{"formula": "Ti3ZrSi8", "sg": "Cm", "xc": "DFT (PBEsol)", "average distance from the Zr site to its 10 nearest neighbors [Å]": 2.724}
{"formula": "CoNi2Si4Zr", "sg": "Pm", "xc": "DFT (PBEsol)", "average distance from the Zr site to its 10 nearest neighbors [Å]": 2.759}
{"formula": "MoSi6TiZr", "sg": "P2", "xc": "r2SCAN meta-GGA", "average distance from the Zr site to its 10 nearest neighbors [Å]": 2.729}